Computed values

compound & space group & theory & remark & enthalpy of formation [eV per atom] \\
\hline
K2PbSSe & P21/m & r²SCAN & - & -1.07 \\
PtTeSeS3 & P-1, triclinic & LDA & doubtful: it includes the strain energy of another functional's geometry & -0.21 \\
TaVSi & Pnma, orthorhombic & r2SCAN+SOC & doubtful: it includes the strain energy of another functional's geometry & -0.68 \\
HfGeO4 & I4_1/amd, tetragonal & r2SCAN+D3(BJ)-ATM & - & -2.84 \\
Cu3Ag6Pd3Sn4 & Cm, monoclinic & r2SCAN+rVV10 & doubtful: it includes the strain energy of another functional's geometry & -0.09 \\
HfZr3NbN5 & Imm2, orthorhombic & r²SCAN & - & -1.83 \\
BaSrZnBi2 & Cmc2_1, orthorhombic & PBEsol & - & -0.73 \\
Mg4In3Ga2 & C2/m, monoclinic & HSE06 & doubtful: it includes the strain energy of another functional's geometry & -0.08 \\
MgSbTe2Br & C2/m & GAM & - & -0.45 \\
V2WSi2 & P4/mbm, tetragonal & PBEsol & - & -0.44 \\
Zr7ScPb8 & Cm & SCAN & doubtful: it includes the strain energy of another functional's geometry & -0.30 \\
Nb2VWC3 & R3m & PET-MAD-S 1.6 (machine-learned potential) & - & -0.38 \\